Calculated properties

Ga grain-boundary diffusion in fcc Rh along the Σ5 (310)[001] symmetric tilt boundary; PBEsol (remark: the same calculation in r2SCAN missed its lab check; may depend on the cell's width); migration barrier of the Ga interstitial or interstitialcy (along [001]) 1.60 eV